Task: estimate the vdW-DF-cx result for monoclinic Sn$_2$Ge$_4$TeS$_5$ (Pm) (remark: doubtful: it includes the strain energy of another functional's geometry).
Answer: energy of mixing ΔE$_{mix}$ (reference states: SnGe$_2$Te$_3$ and SnGe$_2$S$_3$, both in space group P21/m) 28.32 meV atom⁻¹